DFT results

CdHg2S3 [Cc, No. 9]
functional: HSE06
computed lowest direct bandgap: 0.92 eV
computed band gap with SOC: 0.91 eV
mass per unit volume: 6.54 g/cm3
formation energy with respect to competing phases: 2 meV atom⁻¹

Sc2TlP [R-3m]
functional: HSE06
mass per unit volume: 6.15 g/cm3
formation energy with respect to competing phases: -16 meV atom⁻¹

Al5In3O12 [Ia-3d, No. 230]
functional: HSE06
computed lowest direct bandgap: 4.32 eV
computed band gap with SOC: 4.26 eV
mass per unit volume: 5.40 g/cm3
formation energy with respect to competing phases: 58 meV atom⁻¹

In2Ti2N [R-3m, No. 166]
functional: r2SCAN
modulus of rigidity: 57 GPa
E-modulus: 145 GPa

VB3 [C2/m, No. 12]
functional: r2SCAN
V/N: 8 Å³/atom

InCo2Tb2 [Cmmm, No. 65], (0 6 1) surface plane
functional: r2SCAN
E_surf: 1.3 J/m^2

wurtzite-stannite SnHgAg2S4
functional: r²SCAN+rVV10
remark: without LO-TO splitting
ω_max(Γ): 349 cm⁻¹

Fe2Ge3 [R-3c, No. 167]
functional: r2SCAN
mass per unit volume: 7.04 g/cm3
formation energy with respect to competing phases: 243 meV atom⁻¹
E_coh per atom: 3.99 eV per atom
total density of states (TDOS) at EF: 0.70 per eV per atom

ferroelectric lithium tantalate, temperature: 300
functional: HSE06
c-axis lattice thermal conductivity at 300 K from the Boltzmann transport equation with HSE06: 7.25 W/mK
observed: thermal conductivity 4.2 W/(m K) (single crystal)

Co3W [P-6m2, No. 187]
functional: r²SCAN, for the best-conducting or the mean polarisation
remark: above a zero of ε1 at 0.86 eV that is too damped to count
lowest plasmon energy (best-conducting or mean polarization): 15.08 eV

Ac5GeTe4 [I4/m, No. 87], wavelength: 555, thickness: 200
functional: PBEsol, from the optical spectrum
Drude plasma frequency: 3.95 eV

BiBa2H [P4/nmm, No. 129]
functional: r2SCAN
V/N: 33 Å³/atom

KSmS2 [R-3m]
functional: HSE06
mass per unit volume: 3.89 g/cm3
formation energy with respect to competing phases: -185 meV atom⁻¹

Ga2SrSb2O7 [R32, No. 155]
functional: r2SCAN
mass per unit volume: 4.77 g/cm3
formation energy with respect to competing phases: 32 meV atom⁻¹
E_coh per atom: 4.72 eV per atom

TaTiSi4 [Amm2, No. 38]
functional: r2SCAN
total magnetic moment per atom: 0.0 μ_B/atom

Ti2HfC3 [P-3m1, No. 164]
functional: r2SCAN
modulus of rigidity: 189 GPa
E-modulus: 453 GPa

In5As3S3 [Cm, No. 8], gap: G0W0
functional: MPB, on r²SCAN+rVV10 with the gap of G₀W₀@r²SCAN
shortest wavelength with anomalous dispersion in a waveguide: 993 nm

β-gallium oxide
functional: Boltzmann equation in r²SCAN
relative coherence contribution to the lattice thermal conductivity at 300 K (BTE, r2SCAN): 1.76 %
lattice thermal conductivity anisotropy ratio κ_max/κ_min at 300 K (BTE, r2SCAN): 1.65
lattice thermal conductivity along the least conductive direction at 300 K (r2SCAN): 13.49 W/mK
average phonon linewidth-to-frequency ratio at 300 K from the Boltzmann transport equation with r2SCAN: 1.33 %
average κL at 300 K (BTE, r2SCAN): 17.52 W/mK
observed: thermal conductivity 21 W/(m K) (β)

CaCu2O4 [I41/a]
functional: r²SCAN+U+rVV10
r2SCAN+U Boltzmann-transport lattice thermal conductivity κl along the highest-κ direction at 300 K: 22.28 W/mK

LaCoN3 [C2/m]
functional: Boltzmann equation in the hybrid HSE06
relative weight of the Wigner coherence term in κ_lat at 300 K (BTE with the HSE06 hybrid functional): 8.76 %
ratio of maximum to minimum directional lattice thermal conductivity at 300 K from the Boltzmann transport equation with HSE06: 1.82
smallest principal value of the HSE06 BTE lattice thermal conductivity tensor at 300 K: 1.88 W/mK
average phonon linewidth as a percentage of frequency at 300 K from a BTE calculation at the HSE06 level: 4.37 %
κl,avg (HSE06, T = 300 K): 2.41 W/mK

LaAgOSe [P4/nmm]
functional: r2SCAN
total magnetic moment per atom: 0.0 μ_B/atom

MoPd3 [Pmmn]
functional: r2SCAN
total magnetic moment per atom: 0.0 μ_B/atom

Sn2Ag2Sr [I4/mmm, No. 139], (1 1 2) surface plane
functional: r²SCAN+rVV10
vacuum work function: 4.2 eV

L11 CuNi
functional: r2SCAN
enthalpy of formation: 0.0 eV per atom